Task: estimate the HSE12s result for MnPt2 (Immm) (remark: not the ground state).
Answer: average DOS within approximately ±0.2 eV of the Fermi level 0.430 states/eV per atom, spin polarization near the Fermi level -25.40 % and largest on-site spin moment 4.511 Bohr magnetons

Task: estimate the HSE06 result for Ca2LaAlN (P4/mmm).
Answer: average DOS within approximately ±0.2 eV of the Fermi level 0.675 states/eV per atom, G_VRH 38.03 GPa, polycrystalline Young's modulus (Hill) 93.56 GPa, C11 89.93 GPa, C12 22.25 GPa and C13 49.88 GPa

Q: What does OFR2 give for YB2 (I4/mmm)?
A: The average DOS within approximately ±0.2 eV of the Fermi level is 0.577 states/eV per atom and the average electron speed at the Fermi level is 5.205 10⁵ m/s.

Task: estimate the PBEsol result for Ba₂Zn₂SiPb (P6̄m2) (shear strain of +1.5% between the [11̄00] and [112̄0] directions).
Answer: average DOS within approximately ±0.2 eV of the Fermi level 0.366 states/eV per atom, energy difference ΔE with respect to the unstrained lattice 0.632 meV per atom and shear stress 0.441 GPa

Task: estimate the r2SCAN result for TaAu₂Cu (P4mm).
Answer: average DOS within approximately ±0.2 eV of the Fermi level 0.590 states/eV per atom, orientationally averaged unscreened plasma frequency 5.971 eV, basal-plane Drude plasma energy ħω_p 6.598 eV, c-axis Drude plasma frequency 4.457 eV, direction-averaged ρλ 9.115 10⁻¹⁶ Ω m² and ρλ figure of merit for basal-plane transport 7.588 10⁻¹⁶ Ω m²

Q: What does LDA (VWN) give for Ga3C (R-3m)?
A: The average DOS within approximately ±0.2 eV of the Fermi level is 0.336 states/eV per atom and the average electron speed at the Fermi level is 8.494 10⁵ m/s.

Q: What does LDA (VWN) give for NbAl5 (Cm)?
A: The average DOS within approximately ±0.2 eV of the Fermi level is 0.390 states/eV per atom.

Q: What does r2SCAN give for Ti₄MoIr₃ (I4/mmm)?
A: The average DOS within approximately ±0.2 eV of the Fermi level is 0.508 states/eV per atom.

Task: estimate the OFR2 result for TaIr₂Cu (I4/mmm) (+1.6% equibiaxial strain in (001)).
Answer: average DOS within approximately ±0.2 eV of the Fermi level 0.477 states/eV per atom, average electron speed at the Fermi level 5.477 10⁵ m/s, energy difference ΔE with respect to the unstrained lattice 4.492 meV per atom and mean in-plane normal stress in the tension-positive convention 3.291 GPa

Q: What does OFR2 give for Ru2Al3 (I4/mmm)?
A: The average DOS within approximately ±0.2 eV of the Fermi level is 0.269 states/eV per atom.

Task: estimate the PBEsol result for Mo₂PtAu (Cmmm).
Answer: average DOS within approximately ±0.2 eV of the Fermi level 0.878 states/eV per atom, average electron speed at the Fermi level 3.817 10⁵ m/s, G_VRH 123.5 GPa, polycrystalline Young's modulus (Hill) 321.8 GPa, orientationally averaged unscreened plasma frequency 6.108 eV and direction-averaged ρλ 7.308 10⁻¹⁶ Ω m²

Task: estimate the PBEsol result for CaMgPd₂Ge₂ (P3̄m1).
Answer: average DOS within approximately ±0.2 eV of the Fermi level 0.430 states/eV per atom, G_VRH 37.12 GPa, polycrystalline Young's modulus (Hill) 96.25 GPa, C11 176.7 GPa, C12 77.20 GPa and C13 36.23 GPa

Q: What does MS2 give for MoAl (P6₃/mmc) (keeping the TaAl lattice)?
A: The average DOS within approximately ±0.2 eV of the Fermi level is 0.677 states/eV per atom and the average electron speed at the Fermi level is 5.701 10⁵ m/s.

Task: estimate the r2SCAN+SOC result for TiPd7 (Fm-3m) (+3% biaxial strain in the (001) plane, other dimensions held).
Answer: average DOS within approximately ±0.2 eV of the Fermi level 1.024 states/eV per atom, energy difference ΔE with respect to the unstrained lattice 30.38 meV per atom and mean in-plane normal stress in the tension-positive convention 10.08 GPa

Q: What does HSEsol give for CaLi₂InS₄ (I4̄2m) (keeping the CaAg₂InS₄ lattice)?
A: The average DOS within approximately ±0.2 eV of the Fermi level is 0.706 states/eV per atom.

Task: estimate the r2SCAN+SOC result for MAX-phase V₂CGe (shear strain of +1.12% between the [11̄00] and [112̄0] directions).
Answer: average DOS within approximately ±0.2 eV of the Fermi level 0.604 states/eV per atom, energy difference ΔE with respect to the unstrained lattice 0.418 meV per atom and shear stress 1.019 GPa

Task: estimate the WC result for MnRh₂ (C2/m) (remark: not the ground state).
Answer: average DOS within approximately ±0.2 eV of the Fermi level 1.261 states/eV per atom, spin polarization near the Fermi level 41.77 % and largest on-site spin moment 3.129 Bohr magnetons

Q: What does PBEsol give for TiCu₄ (I4/m)?
A: The average DOS within approximately ±0.2 eV of the Fermi level is 0.514 states/eV per atom, the G_VRH is 57.57 GPa, the polycrystalline Young's modulus (Hill) is 154.6 GPa, the C11 is 215.7 GPa, the C12 is 121.1 GPa and the C13 is 151.1 GPa.

Q: What does rSCAN give for Cu₂SnS₃ (Imm2) (+1% equibiaxial strain in (001))?
A: The average DOS within approximately ±0.2 eV of the Fermi level is 0.046 states/eV per atom.

Task: estimate the LDA (VWN)+SOC result for 1T-PtSe₂ (P3̄m1) (shear strain of +2.25% between the [112̄0] and [0001] directions).
Answer: average DOS within approximately ±0.2 eV of the Fermi level 0.245 states/eV per atom and average electron speed at the Fermi level 3.679 10⁵ m/s

Task: estimate the MS0 result for NbMoSi4 (C2/m).
Answer: average DOS within approximately ±0.2 eV of the Fermi level 0.271 states/eV per atom

Q: What does optB86b-vdW give for BaAgIn₂Ge (Imm2)?
A: The average DOS within approximately ±0.2 eV of the Fermi level is 0.255 states/eV per atom.

Q: What does LDA give for SrLaAg₂Ga₂ (P3̄m1)?
A: The average DOS within approximately ±0.2 eV of the Fermi level is 0.934 states/eV per atom.

Q: What does vdW-DF3-opt1 give for Ti₂HfGa₅ (I4mm)?
A: The average DOS within approximately ±0.2 eV of the Fermi level is 0.547 states/eV per atom.